{"formula": "gaseous CF3OCF=CF2", "case": "name: perfluoro(methyl vinyl ether)", "xc": "CCSD(T)//ωB97X-D3(BJ)", "remark": "not checked against measurements", "vertical detachment energy of the anion [eV]": 2.19}
{"formula": "gaseous Si(nPr)F3", "case": "name: trifluoro(propyl)silane", "xc": "ωB97M-V//ωB97X-D3(BJ)", "remark": "not checked against measurements; the ion is at best metastable", "vertical detachment energy of the anion [eV]": 1.53}
{"formula": "gaseous OsO", "case": "name: osmium monoxide", "xc": "PBE0-D3(BJ)//ωB97X-D3(BJ)", "remark": "not checked against measurements", "vertical detachment energy of the anion [eV]": 1.97}
{"formula": "gaseous BMe2(AsH3)", "case": "name: (arsine)dimethylboron", "xc": "B2GP-PLYP-D3(BJ)//ωB97X-D3(BJ)", "remark": "not checked against measurements", "VDE of the rearranged anion [eV]": 3.12}
{"formula": "gaseous AsH2(NEtMe)", "case": "name: (ethylmethylamino)arsine", "xc": "CCSD(T)//ωB97X-D3(BJ)", "remark": "not checked against measurements; spin-contaminated; the ion is at best metastable", "vertical detachment energy of the anion [eV]": 0.70}
{"formula": "gaseous SiF4(PMe3)", "case": "name: tetrafluoro(trimethylphosphine)silicon", "xc": "B2GP-PLYP-D3(BJ)//ωB97X-D3(BJ)", "remark": "not checked against measurements; the ion is at best metastable", "vertical detachment energy (VDE) of the anion as a loosely bound fragment complex [eV]": 2.55}
{"formula": "gaseous CHI", "case": "name: iodomethylene", "xc": "r2SCAN-D4//ωB97X-D3(BJ)", "remark": "not checked against measurements", "vertical detachment energy of the anion [eV]": 2.06}
{"formula": "gaseous BCl3(OMe2)", "case": "name: trichloro(dimethyl ether)boron", "xc": "PBE0-D3(BJ)//ωB97X-D3(BJ)", "remark": "not checked against measurements; not a one-electron transition, so may not be a spectrum's first strong band", "vertical detachment energy (VDE) of the anion as a loosely bound fragment complex [eV]": 5.13}
{"formula": "gaseous SeH(iPr)", "case": "name: hydrido(isopropyl)selenium", "xc": "B2GP-PLYP-D3(BJ)//ωB97X-D3(BJ)", "remark": "not checked against measurements; not a one-electron transition, so may not be a spectrum's first strong band; the ion is at best metastable", "vertical detachment energy (VDE) of the anion as a loosely bound fragment complex [eV]": 2.23}
{"formula": "gaseous HNSi", "case": "name: iminosilylene", "xc": "B2GP-PLYP-D3(BJ)//ωB97X-D3(BJ)", "remark": "not checked against measurements; more diffuse functions might bind the anion more; the ion is at best metastable", "vertical detachment energy of the anion [eV]": 0.16}
{"formula": "gaseous OsS2", "case": "name: osmium disulfide", "xc": "CCSD(T)//ωB97X-D3(BJ)", "remark": "not checked against measurements; not a one-electron transition, so may not be a spectrum's first strong band", "vertical detachment energy of the anion [eV]": 3.14}
{"formula": "gaseous GeH2(PMe3)", "case": "name: dihydrido(trimethylphosphine)germanium", "xc": "CCSD(T)//ωB97X-D3(BJ)", "remark": "not checked against measurements; the ion is at best metastable", "vertical detachment energy (VDE) of the anion as a loosely bound fragment complex [eV]": 1.29}